Computed values

Crystal  System  Functional  Remark  Result
Pca2₁ HfO2 with 18.8% Ce on the cation sites  σ = 0, Hf26Ce6O64 SQS (one configuration), homogeneous P reversal through P4_2/nmc  GGA-PBEsol  not checked against measurements  polarization reversal barrier 34.2 meV per formula unit; ΔE(reversed − initial), same dopant site occupancy 1.2 meV per formula unit; half the switched polarization along c 45.1 μC cm⁻²
the intermediate in the aqueous cleavage of the Si-C bond of Si(OH)3-CH2Cl (a cluster model of a low-k film, as made or after a plasma) by F⁻  3 further explicit waters, etchant at 1 mol/L, associative path; at this point: adduct  B3LYP-D4/C-PCM  -  Si-C bond distance (bond to the leaving group) 1.911 Å; internuclear separation R(Si–F) of the new bond 1.787 Å; angle θ between the newly formed bond and the bond to the leaving group (LG) 85 deg